DFT results

At the r2SCAN+rVV10 level, an α-In2Se3-type monolayer of AlGaS2Se (S-Al-Se-Ga-S from the bottom) (the polar form is the one with its fourfold metal below, uniform polarization reversal at fixed lattice, starting with the fourfold metal below and sixfold above, s is the path length over all atoms) (remark: not checked against measurements) shows an energy relative to the start at s = 0.33 Å of 2.5 meV per 5-atom cell, an energy relative to the start at s = 0.72 Å of 7.9 meV per 5-atom cell, an energy relative to the start at s = 1.06 Å of 10.4 meV per 5-atom cell, an energy relative to the start at s = 1.46 Å of 3.6 meV per 5-atom cell, an energy relative to the start at s = 1.72 Å of -12.4 meV per 5-atom cell and an energy relative to the start at s = 2.07 Å of -45.2 meV per 5-atom cell.